Simulation summary

TiPdNiGa in F-43m, no. 216, (110) face, 6.4 Å thick film / vdW-DF-cx (remark: doubtful: it includes the strain energy of another functional's geometry) / surface energy γ 1.85 J/m^2
Cu6Zn in R-3, no. 148, (10-11) face, 12.7 Å thick film / PBEsol / surface energy γ 1.96 J/m^2
ZrSn3Te4S4 in P2/m, no. 10 / MACE-MPA-0 (machine-learned potential) (remark: doubtful: it includes the strain energy of another functional's geometry) / E_f -0.45 eV/atom
Pb4SnSSe4 in I4/m, (110) surface, 13.5 Å film / HSE06 / theoretical band gap 1.30 eV
Fe9PtPdNi in Pm, no. 6, neutral Fe-site vacancy (next to 8 Fe, 2 Ni, 1 Pd and 1 Pt), 24-atom simulation cell, with respect to the elemental phases / r2SCAN (remark: doubtful: it includes the strain energy of another functional's geometry) / formation energy E_f 1.32 eV
BaSrPt in P3m1, (11-20) surface, 4.4 Å film / HSE03 / ionization potential (IP) 2.39 eV
RbMnCl3 in P4/mbm / PET-OMat-S (machine-learned potential) (remark: not the ground state) / E_f -1.63 eV/atom; vs observed: RbMnCl3 (hexagonal, hexagonal BaTiO3 type, P63/mmc): formation enthalpy -224.7 kcal/mol (298 K, solution calorimetry)
ScNbP in Pnma, no. 62 / r2SCAN / density of states N(E) averaged over approximately EF ± 0.4 eV 0.445 states/eV per atom
Pt2NiAgAl6 in P3m1, (11-20) surface, 6.3 Å film / PBEsol / theoretical band gap 0.00 eV
Ba2PdGe in R3m, no. 160, (11-20) face, 6.7 Å thick film / PET-MAD-S 1.6 (machine-learned potential) / surface energy γ 0.54 J/m^2
ordered Mg0.5Zn0.5S0.75Te0.25 in P3m1, no. 156, neutral Mg-site vacancy (next to 1 S and 3 Te), 32-atom host supercell / r2SCAN (remark: doubtful) / net spin magnetisation per cell 0.225 Bohr magnetons / maximum local spin moment 0.045 Bohr magnetons
TlHCl2 in P2_1/m, no. 11, 2D sheet, thickness of 3 layers / PBEsol / ionization potential (IP) 6.82 eV
MnCo3Ga2 in P-3m1, no. 164, neutral Co-on-Ga antisite (site 1 of 3), 36-atom simulation cell, with respect to the elemental phases / PBEsol / formation energy E_f 1.63 eV
CsPdBr3 in C2/m, no. 12, (010) face, 16.1 Å thick film / HSE06 / mean nearest-neighbor separation 2.685 angstrom / extent of the slab's atomic coordinates along the surface normal 14.39 angstrom / minimum distance between any two atoms 2.417 angstrom
BeZnTe2 in Cm, no. 8 / PBEsol / theoretical maximum gap around the Fermi energy 1.915 eV / theoretical occupied-unoccupied gap 1.915 eV
CaMnNiP2 in I-4m2, no. 119 / r2SCAN (remark: doubtful: it relaxed to a cell whose proportions differ from the given one's by over 8%) / density of states N(E) averaged over approximately EF ± 0.4 eV 0.475 states/eV per atom
potassium lutetium tungstate (KLuW2O8) in C2/c, no. 15, neutral O-site vacancy (site 2 of 4), 24-atom host supercell / AM05 / net spin magnetisation per cell 2 Bohr magnetons / maximum local spin moment 1.288 Bohr magnetons
LiMgCl2Br in P21/m, (010) surface, 7.5 Å film / HSE06 / surface energy γ 0.15 J/m^2
ordered Cd0.8Zn0.2S0.8Se0.2 in Imm2, no. 44, In incorporated on the Cd sublattice (site 4 of 4), on 1 of 12 sublattice sites / r2SCAN / substitution energy E_sub 1.09 eV
ordered In0.5Ga0.5As0.5Sb0.5 in Pmn2_1, no. 31, Pb incorporated on the Ga sublattice, on 1 of 8 sublattice sites / r2SCAN+rVV10+SOC / substitution energy E_sub 1.32 eV
RhZnSn in F-43m, no. 216, (110) face, 10.7 Å thick film / r2SCAN / surface energy γ 1.10 J/m^2
CaMg2CdTeSe3 in Immm, no. 71 / rMS-RPBEl / V/N 25.0 Å³ per atom
BaHOBr in Pnma, no. 62, I incorporated on the Br sublattice, on 1 of 8 sublattice sites / r2SCAN+D4 / theoretical maximum gap around the Fermi energy 5.017 eV / theoretical occupied-unoccupied gap 5.017 eV
YScO4 in Cm, no. 8 / LC-ωPBE / lowest photon energy hν with α ≥ 10 μm⁻¹ 11.76 eV / reflectance at 589 nm 6.562 % / RI at 589 nm 1.689 / optical constant k at λ = 589 nm 0.000 / RI at 193 nm 1.769 / optical constant k at λ = 193 nm 0.000
ZrSe2I2, Hf substituting for Zr in a sheet, 25% Hf / HSE12s / CBM depth below vacuum 4.24 eV
K3Cu3P2 in R-3m, no. 166, neutral He at an interstitial site, 32-atom simulation cell, with respect to the elemental phases / SG4 (remark: doubtful: it includes the strain energy of another functional's geometry) / formation energy E_f 0.76 eV
NaCdAs in Pnma, no. 62 / SG4 (remark: doubtful: it includes the strain energy of another functional's geometry) / E_f -0.33 eV/atom
Ti4Mo in P21/m / MACE-MPA-0 (machine-learned potential) / E_f 0.01 eV/atom
AuAg4In7 in Amm2, no. 38, neutral Au-on-In antisite (10-fold site), 24-atom host supercell / r2SCAN / density of states N(E) averaged over approximately EF ± 0.4 eV 0.353 states/eV per atom
Pd8CuSi2 in Immm, no. 71 / r2SCAN / density of states N(E) averaged over approximately EF ± 0.4 eV 0.458 states/eV per atom
MnP-type platinum silicide, Zr incorporated on the Pt sublattice, doped with 12.5% zirconium / r2SCAN / density of states N(E) averaged over approximately EF ± 0.4 eV 0.356 states/eV per atom
Sn5Ge5Si2 in Cm, no. 8, neutral Si-on-Ge antisite (next to 2 Ge and 2 Sn), 36-atom simulation cell, with respect to the elemental phases / r2SCAN+SOC (remark: doubtful: it includes the strain energy of another functional's geometry) / formation energy E_f 0.12 eV